The (102) face of lapieite (NiCuSbS3) (without spin polarization) was studied in r²SCAN (remark: may be polar), where its E_surf equals 0.45 J/m2.
the RhFeNb6(221) surface [#200] was studied in r²SCAN, where its E_surf equals 2.67 J/m2.
Within r²SCAN, the (010) surface of UCoNi [Imma] is found to have an E_surf of 2.07 J/m2.
Within r²SCAN, the ZnPtSr(011) surface [#63] is found to have an E_surf of 0.75 J/m2.
Within r²SCAN, the PbAl12(210) surface [#139] is found to have an E_surf of 0.84 J/m2.
Within r²SCAN, the (111) surface of Ti2Si2O7 [C2/m] is found to have an E_surf of 1.14 J/m2.
Within r²SCAN, the (112) surface of La3Ti2N6 [I4/mmm] is found to have an E_surf of 1.26 J/m2.
Within r²SCAN, the Ga16AsN15(411) surface [#229] (remark: perhaps lowered by a distortion) is found to have an E_surf of 0.57 J/m2.
The (112) face of stronalsite (Al4SrNa2Si4O16) was studied in r²SCAN (remark: may be polar), where its E_surf equals 1.42 J/m2.
Within r²SCAN, the BeCd24Mg7Te32(113) surface [#42] is found to have an E_surf of 0.43 J/m2.
the HgCu2GeTe3Se(100) surface [#8] was studied in r2SCAN+rVV10, where its E_surf equals 0.48 J/m2.
Within r2SCAN+rVV10, the La2CaB2N4(110) surface [#71] is found to have an E_surf of 0.82 J/m2.
the Zn4Ag7Mg(100) surface [#65] was studied in r²SCAN, where its E_surf equals 0.92 J/m2.
The (10-11) surface of RbCd4As3 [R-3m] was studied in r²SCAN, where its E_surf equals 0.40 J/m2.
Within r²SCAN, the Ga4NiY(100) surface [#63] (without spin polarization) is found to have an E_surf of 1.20 J/m2.
Within r²SCAN, the Ir17La27Si(101) surface [#1] is found to have an E_surf of 0.77 J/m2.